DFT results

ordered CsRbTe0.5Se0.5 (Imma) was studied in DFT-PBEsol, where its volume equals 49 Å³ per atom.
Within SevenNet-0 (machine-learned potential), a (11-20)-oriented intermetallic Ru3Ni surface (P-6m2) (t_film = 8.0 Å) is found to have a surface energy of 2.9 J/m².
Within DFT-HSE06, Ba_Rb in Rb2TeO2F4 (I4/m) (1/8 substitution) (remark: doubtful: it includes the strain energy of another functional's geometry) is found to have a substitution energy of -0.9 eV.
The (11-20) surface of Cu6Al (R-3m) (5.2 Å film) was studied in DFT-HSE06, where its theoretical band gap equals 0.0 eV.
Within DFT-HSE06, the (110) surface of ZrCd (P4/nmm) (8.7 Å film) (remark: doubtful: it includes the strain energy of another functional's geometry) is found to have a surface energy of 1.4 J/m².
Within DFT-PBEsol, Nb_Pt (site 1 of 2) in a sheet of ordered Hf0.5Ti0.5PtSe4 (1/4 substitution) is found to have a lattice constant a of 6.137 Å, a lattice constant b of 7.080 Å, a height between the outermost atoms of 3.411 Å, a mean distance from the doped site to its 6 nearest neighbours of 2.609 Å and a change in area per atom of 0.136 %.
Within vdW-DF-C09, a (1 1 0)-oriented B19 WIr surface (Pmma) (t_film = 10.5 Å) (remark: doubtful: it includes the strain energy of another functional's geometry) is found to have a surface energy of 4.2 J/m².
Neutral V_Sc (4-fold site) in Sc4BiS2 (scandium bismuth sulfide) (P2_1/m) (simulation box of 28 atoms) was studied in DFT-HSE06, where its density of states within about 0.4 eV of the Fermi level equals 0.414 states/eV per atom.
Within optB88-vdW, a neutral Cu-on-Mg antisite (13-fold site) in Mg4IrCu (P4/mmm) (24-atom cell, from the pure elements) (remark: doubtful: it includes the strain energy of another functional's geometry) is found to have a defect formation energy of 0.6 eV.
Within DFT-r2SCAN, a (10-10)-oriented intermetallic Hf3Co2Zn3 surface (P-62m) (t_film = 17.4 Å) is found to have a density of states within about 0.2 eV of the Fermi level of 0.678 states/eV per atom.
Within PET-OMAD-S (machine-learned potential), neutral V_Ba in BaIr2B2 (barium iridium boride) (I4/mmm) (25-atom simulation cell, with respect to the elemental phases) is found to have a defect formation energy of 2.5 eV.
Within DFT-r2SCAN, As substituting for O (next to 1 Co) in Sr4TiCoO8 (Cmmm) (1 in 16) is found to have a theoretical widest gap near the Fermi level of 0.696 eV and a theoretical gap between filled and empty levels of 0.696 eV.